DFT results

Formula	Space group	Case	Method	Remark	Result
polar orthorhombic (Pca21) HfO2 with Sc on 12.5% of the cation sites and compensating vacancies on 3.12% of the O sites	-	(111) film at -2% biaxial strain, one quasi-random Hf28Sc4O62 cell, single domain, axis 1 the long one and 3 along the polarization as counted from fluorite	r2SCAN meta-GGA	not checked against measurements	elastic stiffness C11 396 GPa; elastic stiffness C22 416 GPa; elastic stiffness C33 412 GPa; elastic stiffness C23 143 GPa; elastic stiffness C13 125 GPa; elastic stiffness C12 162 GPa
alpha-quartz silica	-	Se on the O site (SeO), total magnetic moment 1 μB for q = -1 and 0 μB for q = -2, metastable configuration at q = -1	DD-r2SCAN	one charge is never the lowest (negative U)	charge-state transition level (-/2-) referenced to the VBM 7.11 eV; charge-state transition level (-/2-) under the CBM 3.47 eV
silicon	Fd-3m	PKA on the Si sublattice, single 11.9 eV recoil event, 4 Si nearest neighbours, 144-atom supercell at 0 K, initial velocity ~3° from [-2-1-1] and 59° from the vector to one of those neighbours, aimed to miss the Si atom 4.4 Å ahead by 0.8 Å	r2SCAN molecular dynamics	-	primary knock-on atom (PKA) kinetic energy Ek at a simulation time of 38.44 fs 2.71 eV; primary knock-on atom (PKA) kinetic energy Ek at a simulation time of 57.99 fs 1.08 eV; primary knock-on atom (PKA) kinetic energy Ek at a simulation time of 81.61 fs 0.19 eV
Al impurity at the Σ5 (310)[001] symmetric tilt grain boundary in face-centered cubic Cu	-	solute concentration at the boundary of 1 atom/0.81 nm²	DFT (PBEsol)	the same calculation in r2SCAN missed its lab check	energy change on moving the solute from a substitutional site in bulk Cu to the most stable segregation site -0.25 eV
low-density amorphous InGaZnO4 (5.53 g/cm³)	-	O atom (bonded to 1 In, 1 Ga and 1 Zn; 3.36 Å from the defect) at an O vacancy (charge +2; the missing O was bonded to 3 In; nearest metals In at 2.3 Å, In at 2.4 Å, In at 3.0 Å, Ga at 3.5 Å and In at 3.6 Å)	r2SCAN meta-GGA	not checked against measurements; a learned potential made the glass; includes a lasting rearrangement of the glass; without the cell's charged background, about 0.2 eV higher per unit of positive charge; with the core hole its sign may differ	initial-state O 1s core-level shift (CLS) from the mean O binding energy in the defect-free film 0.21 eV; ΔEB(O 1s, initial state) with respect to the same site in the defect-free cell 0.19 eV
bare Mo(110)	-	reaction Si(OH)(OtBu)3 → C12H27O4Si* + H* (by O-H scission; Si(OH)(OtBu)3 = tris(tert-butoxy)(hydroxy)silane), 1.12 nm² cell, gas at 10 Pa	transition-state theory on r2SCAN+rVV10	this method missed its lab check on sticking probabilities; crowded by its periodic images; the adsorbed molecule has a nearly broken bond; with estimated vibrations	log10 of net reaction events per site per second at 150 °C, disregarding competing reactions 4.2; log10 of net reaction events per site per second at 250 °C, disregarding competing reactions 4.2; log10 of net reaction events per site per second at 350 °C, disregarding competing reactions 4.1; log10 of net reaction events per site per second at 450 °C, disregarding competing reactions 4.1
CH3C(CH2)OH(ads) → CH3C(CH)OH(ads) + H(ads) on Al-terminated RuAl(100)	-	-	optB88-vdW//rev-vdW-DF2	the same calculation in rev-vdW-DF2 missed its lab check	activation energy from the adsorbed reactant 1.62 eV; ETS − E(gas-phase reactant) 0.14 eV
W(NtBu)2(NMe2)2 adsorbed on fluorinated α-Al2O3(0001), with 15.3 bridging F per nm²	-	non-dissociative adsorption, θ = 0.73 nm⁻²	r2SCAN+rVV10	-	q_ads (Bader, net) 0.05 e; adsorbate-induced shift of the vacuum level -0.04 eV
molybdenum disilicide	I4/mmm	suspended (001)-oriented film, 0.78 nm in thickness,, 6-atomic-layer slab, Si-terminated on both sides, unrelaxed spacing of 1.29 Å to the subsurface Mo layer, ordered F adlayer of 9.7 atoms/nm² on the top surface	RPBE on rescaled r2SCAN geometries	-	density of states at the Fermi energy per conductor atom 0.533 states/(eV atom)
amorphous Si2N2O surface model with NH2, OH and NH groups at respective areal densities of 1.7, 3.4 and 3.4 nm⁻²	-	reaction N-H* + BCl3 → N-BCl2* + HCl, supercell area of 1.18 nm²	HSE06-D3(BJ)//r2SCAN+rVV10	not checked against measurements; its edge-sharing tetrahedra may be unusually reactive; one patch of a glass that a learned potential made; the adsorbed by-product has given its proton to another atom; the slab has a lower form	reaction energy from the separated reactants to the adsorbed products -1.17 eV; energy required to desorb the gaseous product 0.67 eV
gas-phase dissociation IrCp(CO)(OH2)⁻ (in loosely held pieces) → Ir(CO)(OH2) + Cp⁻	-	-	ωB97M-V//ωB97X-D3(BJ)	not checked against measurements	dissociation energy (T = 0 K) 2.28 eV
gas-phase abstraction Ni(dmap)2 + OH → Ni(CH3N(CH3)CH2CH(CH2)O)(dmap) + H2O	-	dmap: 1-dimethylamino-2-propoxide	transition-state theory with Eckart tunneling on ωB97M-V//ωB97X-D3(BJ)	not checked against measurements; overstated, as the saddle lies below the reactants	log10 of the high-pressure-limit rate constant (cm³ molecule⁻¹ s⁻¹) at 100 °C -11.3; log10 of the high-pressure-limit rate constant (cm³ molecule⁻¹ s⁻¹) at 200 °C -11.7; log10 of the high-pressure-limit rate constant (cm³ molecule⁻¹ s⁻¹) at 300 °C -11.9; log10 of the high-pressure-limit rate constant (cm³ molecule⁻¹ s⁻¹) at 400 °C -12.1
amorphous InGaZnO_x (In/Ga/Zn molar ratio 3/1/1)	-	In atom (bonded to 5 O at 2.08 to 2.25 Å), no defects, quench #4	r2SCAN meta-GGA	such values missed their lab check, which had only other elements; a learned potential made the glass	C_Q(¹¹⁵In) 299 MHz; ηQ 0.85
tetragonal ZrO2 (P42/nmc)	-	polar-phase (001) in-plane lattice, ε∥ = +2%, this phase in its lowest-energy epitaxial orientation	HSE06 on r2SCAN+rVV10 geometries	the same calculation in r2SCAN+rVV10 missed its lab check; the tetragonal cell is distorted, and is tetragonal only on average	energy referenced to the polar Pca21 film -47.5 meV per formula unit
GeH2F-GeH3 + H2O2 reaction in water (Ge–Ge bond oxidation, Ge cluster model)	-	reactants plus 3 explicit H2O, etchant conc. 1 M, multistep oxidative route	ωB97M-V/C-PCM//B3LYP-D4	this method missed its lab check; in ωB97M-V/SMD it lies below a neighboring minimum, so is no barrier from that side	relative Gibbs free energy of TS1 (Ge-O bond forming and 2 H transfers, 25 °C, separated reactants set to zero) 79.1 kJ/mol
tetragonal (P42/nmc) ZrO2 with Ba on 3.12% of the cation sites and compensating vacancies on 1.56% of the O sites	-	stress-free, one quasi-random Zr31BaO63 cell	HSE06 hybrid DFT	the same calculation in r2SCAN+rVV10 missed its lab check; the tetragonal cell is distorted, and is tetragonal only on average; the cell is held, and may deform if free; linear only in small fields; functionals disagree widely	mean static relative permittivity at constant strain 34.3; minimum principal value of the static relative permittivity tensor at fixed strain 21.5; intermediate principal static dielectric constant at constant strain 36.1; highest principal component of the static clamped-strain permittivity 45.4
YNi4B	P6/mmm	-	r2SCAN + Boltzmann transport	this method missed its lab check	ρph along the a axis at 673 K 70.4 uOhm cm; ρc(673 K), phonon-limited 24.8 uOhm cm; orientationally averaged phonon-limited resistivity at 673 K 43.7 uOhm cm
Cl occupying the oxygen site in amorphous 5:1:6 In-Ga-Zn oxide	-	charge +1, as a chloride ion, with Cl bonded to Ga at 2.27 Å, In at 2.46 Å	r2SCAN meta-GGA	a learned potential made the glass	wavenumber of the highest harmonic normal mode of the defect in a frozen host 287 cm^-1; atoms-in-molecules (AIM) charge on that chlorine atom -0.62 e
the aqueous conversion of [Y(HO2)2(H2O)5]⁺ (distorted tricapped trigonal prismatic, singlet, ligand bound by 2 O and 2 OH, protonated at coordinated O ×2) to [Y(HO2)2(H2O)4]⁺ (dodecahedral, singlet, ligand bound by 2 O and 2 OH, protonated at coordinated O ×2)	-	balanced by liquid water; ligand, in any protonation state: peroxide	LC-ωPBE-D3(BJ)/SMD//B3LYP-D4 with no outer waters	not checked against measurements	ΔG° at 25 °C -18.3 kJ/mol
gas-phase reaction HfCp2Cl2 + HOSiH2OSiH2OH → Hf(OSiH2OSiH2OH)CpCl2 + CpH	-	second reactant: a molecular model of a pair of neighbouring silanols; surface modeled: silica	PBE0-D3(BJ)//ωB97X-D3(BJ)	not checked against measurements	heat of reaction ΔH at 298 K -30.0 kJ/mol
lithium interstitial in amorphous La2Si2O7	-	charge: +1, configurational average over supercells	PBEsol on r2SCAN geometries	not checked against measurements; a learned potential made the glass	migration barrier over 10 Å from the lowest-energy site 1.30 eV
aqueous conversion of [In(NO3)(OH)(H2O)4]⁺ (octahedral, singlet, ligand bound by 1 O) to [In(NO3)(OH)(H2O)5]⁺ (pentagonal bipyramidal, singlet, ligand bound by 1 O)	-	balanced by liquid water; ligand, in any protonation state: nitrate	LC-ωPBE-D3(BJ)/SMD//B3LYP-D4 with no outer waters	not checked against measurements	ΔG° at 25 °C 27.4 kJ/mol
wurtzite GaN alloyed with Ca and Sn at 8.33% and 8.33% of the cation sites, respectively	-	zero stress, single Ga40Ca4Sn4N48 SQS, monodomain state	DFT-LDA	not checked against measurements	elastic stiffness C11 308 GPa; elastic stiffness C12 129 GPa; elastic stiffness C13 106 GPa; elastic stiffness C33 321 GPa; elastic stiffness C44 79 GPa
H at the asymmetric 104° grain boundary (2 -3 5)/(-1 0 -1) in MnP-type NiSi	-	lowest configuration found in the search, areal density 3.16 solute atoms/nm²	PBEsol + Landauer transport	the same calculation in r2SCAN missed its lab check on pure metals' clean boundaries; the solute changed the boundary's structure; may depend on the cell's size; may not be converged	solute-induced increase in specific grain boundary resistance -0.178 fΩ m²; resistance–area product (RA) 1.67 fΩ m²; electron reflection coefficient R (mean), (2 -3 5) side incidence 48.4 %; electron reflection coefficient R (mean), (-1 0 -1) side incidence 52.3 %; Landauer conductance per unit area 0.3013 ×10¹⁵ S/m²
gaseous GaCl3(OMe2)	-	name: trichloro(dimethyl ether)gallium	binary-encounter-Bethe (BEB) theory on Hartree-Fock orbitals with an ωB97M-V threshold	not checked against measurements	total electron-impact ionization cross section at the peak 18.2 Å²; electron ionization (EI) cross-section peak energy 77 eV
the gas-phase reaction InBr3(NMe3) → InBr3 + NMe3	-	-	PBE0-D3(BJ)	this method missed its lab check	ΔH_diss(298 K) of the bond 136.6 kJ/mol; reaction entropy ΔSr (298 K, 1 bar) 170 J/(mol K)
single In atom on free-standing ML 1T-HfSe2 with a top-bottom Se vacancy pair at the shortest possible separation	-	-	HSE06+rVV10 on r2SCAN+rVV10 geometries	not checked against measurements; may not be converged; the empty opening is metastable	penetration barrier through the sheet from the landing site 0.72 eV
gaseous Al(vinyl)3	-	name: trivinylaluminium	ωB97M-V without VV10//ωB97X-D3(BJ)	-	molecular dipole moment 0.00 D
the gas-phase dissociative ionization e⁻ + CHFI → CHI⁺ + F + 2 e⁻	-	-	B2GP-PLYP-D3(BJ)//ωB97X-D3(BJ)	not checked against measurements	reaction threshold energy from thermochemistry at 0 K 13.31 eV
ZB Ga0.75Sc0.25N containing 4.17% indium (cation basis)	-	zero stress, one Ga34Sc12In2N48 special quasirandom structure (SQS)	HSE06 on r2SCAN+rVV10 geometries	not checked against measurements	E − Ewz 58.2 meV per formula unit
(20-23) symmetric tilt boundary about the [1-210] axis in hexagonal close-packed Ru	-	-	RPBE	the same calculation in r2SCAN missed its lab check	grain-boundary energy, γGB 1.607 J m-2
wurtzite AlN with Mg on 25% of the cation sites and Zr on 25% of the cation sites, with the dopants filling adjacent basal planes in turn	-	stress-free, Al24Mg12Zr12N48 cell	r2SCAN+rVV10	-	effective coordination number of magnesium 3.9; mean bond distance of Mg to its bonded neighbours 2.043 Å; effective coordination number of zirconium 3.9; mean bond distance of Zr to its bonded neighbours 2.037 Å; effective coordination number of aluminum 3.9; mean bond distance of Al to its bonded neighbours 1.935 Å